r2SCAN+rVV10//rev-vdW-DF2 predicts that Ru(CH3NC(CH2)NCH3)(Me-amd)(CO)2 adsorbed on Ru(10-11) (Me-amd: N,N'-dimethylacetamidinate) (remark: the same calculation in rev-vdW-DF2 missed its lab check) has a formation energy (against Ru(s), CH4(g), NH3(g), H2O(g) and H2(g)) of 8.83 eV.
HISS gives the self-trapped-hole peroxide state (q = +2) in low-density amorphous InGaZnO4 (ρ = 4.75 g/cm³) (on atoms within a few Å of an O site at the top of the valence band, originally bonded to Zn at 1.85 Å, Zn at 1.91 Å, In at 2.08 Å, Fermi level at the conduction band minimum, against the perfect film) (remark: a learned potential made the glass; not checked against measurements, and a related check on crystals missed; one site in one model; includes a lasting rearrangement of the glass) a formation energy (charge +2) of 4.95 eV.
optB88-vdW//rev-vdW-DF2 gives MoHCp(CO)2 adsorbed on Mo(110) (remark: the same calculation in rev-vdW-DF2 missed its lab check; some starts fell apart, so it may be short-lived) a formation energy (against Mo(s), CH4(g), H2O(g) and H2(g)) of 4.49 eV.
optB88-vdW//rev-vdW-DF2 predicts that CCHCHCHCHO adsorbed on Rh(211) (remark: the same calculation in rev-vdW-DF2 missed its lab check) has a formation energy (against CH4(g), H2O(g) and H2(g)) of 4.22 eV.